Simulation summary

compound; case; theory; remark; result
CH3CH2CH2C(a) → CH3CH2CHC(a) + H(a) on the Si-terminated (10-12) face of NbSi2; -; harmonic transition-state theory on rev-vdW-DF2; this method missed its lab check on barriers; "lg(k_fwd/s⁻¹) at 200 °C 5.7; lg(k_fwd/s⁻¹) at 300 °C 6.9; lg(k_fwd/s⁻¹) at 400 °C 7.8; log10 kb (s⁻¹ per site, unit coverages) at 300 °C 5.6"
reaction Ti(N(CH3)2)2* + H* → Ti(N(CH3)2)* + HN(CH3)2* on Si/Ti-terminated C54-TiSi2(131) (axes a < b < c); -; harmonic transition-state theory on optB88-vdW//rev-vdW-DF2; "the same calculation in rev-vdW-DF2 missed its lab check on barriers; the saddle has no imaginary mode on a rigid slab; the surface itself rearranges; the saddle is only one stage's, and another may be higher; DFT didn't follow the whole path"; "log10 of the forward reaction rate per site in s⁻¹ at unit coverages and 200 °C -4.2; log10 of the forward reaction rate per site in s⁻¹ at unit coverages and 300 °C -1.3; log10 of the forward reaction rate per site in s⁻¹ at unit coverages and 400 °C 0.6; log10 kb (s⁻¹ per site, unit coverages) at 300 °C 7.4"
the reaction WO2Cl2* + Al* → WO2Cl* + AlCl* on W(110); -; harmonic transition-state theory on RPBE//rev-vdW-DF2; "a pose with a barely broken bond is lower; the barrier may be too low, as DFT didn't follow the whole path"; "log10 of the forward reaction rate per site in s⁻¹ at unit coverages and 200 °C 11.7; log10 of the forward reaction rate per site in s⁻¹ at unit coverages and 300 °C 11.9; log10 of the forward reaction rate per site in s⁻¹ at unit coverages and 400 °C 12.1"
MoSi2(110) surface step CO2(a) → CO(a) + O(a) (tetragonal phase, Mo/Si-terminated); -; harmonic transition-state theory on RPBE//rev-vdW-DF2; -; "lg(k_fwd/s⁻¹) at 200 °C 10.9; lg(k_fwd/s⁻¹) at 300 °C 11.3; lg(k_fwd/s⁻¹) at 400 °C 11.7; log10 kb (s⁻¹ per site, unit coverages) at 300 °C -3.6; log10 of the probability of reaction per surface impingement from the gas at 300 °C -5.4"
CH4* → CH3* + H* on Mo(110) precovered with 5.3 × 10¹⁴ CH3 cm⁻²; surface cell area 1.12 nm²; harmonic transition-state theory on optB88-vdW//rev-vdW-DF2; "the same calculation in rev-vdW-DF2 missed its lab check on clean surfaces' barriers; the barrier may be too high, as the path starts above the reactants' lowest state"; "lg(k_fwd/s⁻¹) at 200 °C 0.8; lg(k_fwd/s⁻¹) at 300 °C 2.4; lg(k_fwd/s⁻¹) at 400 °C 3.6; log10 kb (s⁻¹ per site, unit coverages) at 300 °C 4.9; decadic logarithm of the reactive sticking coefficient at 300 °C in the absence of blocking by the layer -8.7"
rearrangement of the cyclic adsorbate CCHCHCHCH to adsorbed CHCHCHCCH on the silicon-terminated (011) facet of IrSi in the b < a < c setting; -; harmonic transition-state theory on RPBE//rev-vdW-DF2; the barrier may be too low, as DFT didn't follow the whole path; "lg(k_fwd/s⁻¹) at 200 °C 2.4; lg(k_fwd/s⁻¹) at 300 °C 4.2; lg(k_fwd/s⁻¹) at 400 °C 5.5; log10 of the reverse rate constant in s⁻¹ at 300 °C 7.3"
the reaction HCO* → CH* + O* on Al-terminated θ-CuAl2(001); -; harmonic transition-state theory on rev-vdW-DF2; this method missed its lab check on barriers; "lg(k_fwd/s⁻¹) at 200 °C 6.8; lg(k_fwd/s⁻¹) at 300 °C 8.0; lg(k_fwd/s⁻¹) at 400 °C 8.8; log10 kb (s⁻¹ per site, unit coverages) at 300 °C -9.3"
reaction NO* → N* + O* on Si-terminated ZrSi2(021) (axes c < a < b); -; harmonic transition-state theory on RPBE//rev-vdW-DF2; "the surface itself rearranges; no saddle was found on the path"; "lg(k_fwd/s⁻¹) at 200 °C 10.4; lg(k_fwd/s⁻¹) at 300 °C 11.0; lg(k_fwd/s⁻¹) at 400 °C 11.3"
the reaction AlH(CH3)2* → AlH(CH3)* + CH3* on Al/Ni-terminated NiAl(110) precovered with 8.5 CO per nm²; 0.94 nm² cell; harmonic transition-state theory on optB88-vdW//rev-vdW-DF2; the same calculation in rev-vdW-DF2 missed its lab check on clean surfaces' barriers; "lg(k_fwd/s⁻¹) at 200 °C 6.3; lg(k_fwd/s⁻¹) at 300 °C 7.4; lg(k_fwd/s⁻¹) at 400 °C 8.1"
SiN(CH3)2(ads) → N(CH3)2(ads) + Si(ads) on Si-terminated TaSi2(10-12); -; harmonic transition-state theory on r2SCAN+rVV10//rev-vdW-DF2; the same calculation in rev-vdW-DF2 missed its lab check on barriers; "lg(k_fwd/s⁻¹) at 200 °C 2.9; lg(k_fwd/s⁻¹) at 300 °C 4.6; lg(k_fwd/s⁻¹) at 400 °C 5.8; log10 kb (s⁻¹ per site, unit coverages) at 300 °C 4.6"
decomposition of adsorbed CNH to adsorbed NH and adsorbed atomic carbon on the Ru(10-11) surface; -; harmonic transition-state theory on optB88-vdW//rev-vdW-DF2; the same calculation in rev-vdW-DF2 missed its lab check on barriers; "lg(k_fwd/s⁻¹) at 200 °C 3.6; lg(k_fwd/s⁻¹) at 300 °C 5.3; lg(k_fwd/s⁻¹) at 400 °C 6.4; log10 kb (s⁻¹ per site, unit coverages) at 300 °C -4.6"
the reaction SiF2I2* → SiFI2* + F* on Si-terminated Mo3Si(110); -; harmonic transition-state theory on rev-vdW-DF2; this method missed its lab check on barriers; "lg(k_fwd/s⁻¹) at 200 °C -0.4; lg(k_fwd/s⁻¹) at 300 °C 1.9; lg(k_fwd/s⁻¹) at 400 °C 3.6; log10 kb (s⁻¹ per site, unit coverages) at 300 °C -1.6; log10 of the probability of reaction per surface impingement from the gas at 300 °C -0.7"
the reaction Sc(CH3)Br2* → ScBr2* + CH3* on Al/Sc-terminated Al3Sc(111); -; harmonic transition-state theory on optB88-vdW//rev-vdW-DF2; the same calculation in rev-vdW-DF2 missed its lab check on barriers; "lg(k_fwd/s⁻¹) at 200 °C 6.3; lg(k_fwd/s⁻¹) at 300 °C 7.5; lg(k_fwd/s⁻¹) at 400 °C 8.3; log10 kb (s⁻¹ per site, unit coverages) at 300 °C 9.3"
Al(Me-amd)(C2H5)* → Al(Me-amd)* + C2H5* on the Al/Rh-terminated RhAl(110) surface; Me-amd: N,N'-dimethylacetamidinate; harmonic transition-state theory on rev-vdW-DF2; this method missed its lab check on barriers; "lg(k_fwd/s⁻¹) at 200 °C 6.9; lg(k_fwd/s⁻¹) at 300 °C 8.1; lg(k_fwd/s⁻¹) at 400 °C 8.9; log10 kb (s⁻¹ per site, unit coverages) at 300 °C 7.2"
the reaction CCHCHCCHCHCH2CO* → CCHCHCCHCHCHCO* + H* on Rh(211); -; harmonic transition-state theory on rev-vdW-DF2; this method missed its lab check on barriers; "lg(k_fwd/s⁻¹) at 200 °C 6.0; lg(k_fwd/s⁻¹) at 300 °C 7.2; lg(k_fwd/s⁻¹) at 400 °C 8.1; log10 kb (s⁻¹ per site, unit coverages) at 300 °C 5.1"
NH* + O* → OH* + N* on Cu(111); -; harmonic transition-state theory on optB88-vdW//rev-vdW-DF2; the same calculation in rev-vdW-DF2 missed its lab check on barriers; "log10 of the forward reaction rate per site in s⁻¹ at unit coverages and 200 °C -2.0; log10 of the forward reaction rate per site in s⁻¹ at unit coverages and 300 °C 0.6; log10 of the forward reaction rate per site in s⁻¹ at unit coverages and 400 °C 2.5; log10 kb (s⁻¹ per site, unit coverages) at 300 °C 6.2"